{"compound": "ordered Mg0.75Cd0.25F2", "space_group": "Cmmm", "system": "[100] axis strained uniaxially by +3%", "method": "vdW-DF", "remark": "doubtful", "mh* (harmonic average over directions) [mₑ]": 1.676}
{"compound": "TiYAl2O6", "space_group": "Imm2", "method": "DFT (PBE)", "remark": "doubtful", "mh* (harmonic average over directions) [mₑ]": 3.617}
{"compound": "HfSn3S7Se", "space_group": "P3m1", "method": "GLLB-SC", "mh* (harmonic average over directions) [mₑ]": 0.566}
{"compound": "scandium(III) phosphate", "space_group": "I-4", "method": "r2SCAN meta-GGA", "remark": "doubtful", "mh* (harmonic average over directions) [mₑ]": 2.061}